Calculated properties

r2SCAN+rVV10 run on orthorhombic SnHgCu₂Te₂S₂ (Fmm2) finished: formation energy = -0.23 eV/atom
DFT-r2SCAN run on tetragonal Al₄Ta₂Zr (I4/mmm) finished: formation energy = -0.42 eV/atom
DFT-r2SCAN run on cubic InPt₄Pr (F4̄3m) finished: formation energy = -0.86 eV/atom
DFT-r2SCAN run on tetragonal GaTlSe₂ (I4/mcm) finished: formation energy = -0.68 eV/atom
DFT-r2SCAN run on tetragonal Pd₂MgPr₂ (P4/mbm) finished: formation energy = -0.71 eV/atom
rev-vdW-DF2 run on GeAs2Se4 (Cm) finished: formation energy = -0.15 eV/atom
DFT-r2SCAN run on tetragonal Sn₂Rh₂Ca (P4/nmm) finished: formation energy = -0.66 eV/atom
DFT-r2SCAN run on orthorhombic Mo₂WTi₃B₄ (Amm2) finished: formation energy = -0.69 eV/atom
DFT-r2SCAN run on tetragonal Be₁₅TiSi₁₆As₃₂ (I4̄) finished: formation energy = -0.28 eV/atom
DFT-HSE06 run on wollastonite (CaSiO₃) (P1̄) finished: formation energy = -3.14 eV/atom; vs experiment: formation enthalpy -1635 kJ/mol, or -3.389 eV/atom (triclinic)
DFT-HSE06 run on monoclinic Mo₂CuTmO₈ (P2/c) finished: formation energy = -2.15 eV/atom
rev-vdW-DF2 run on 1T-GeS₂ (P3̄m1) finished: formation energy = -0.26 eV/atom; vs experiment: GeS2 (phase not stated): formation enthalpy -0.4332 eV/atom (298 K)